First-principles data

When potassium metatantalate in Pm-3m, No. 221 (-2.4% biaxial strain in the (001) plane) is calculated with SCAN, the total energy per atom referenced to zero strain is 24.81 meV per atom and the mean in-plane stress σ∥ (positive = tensile) is -14.65 GPa. We ran PET-OMat-S+D3(BJ) (machine-learned potential) on Mg4Zn3O7 in R3m (-0.5% biaxial strain in the (0001) plane) and found that its total energy per atom referenced to zero strain is 0.564 meV per atom and its mean in-plane stress σ∥ (positive = tensile) is -1.846 GPa.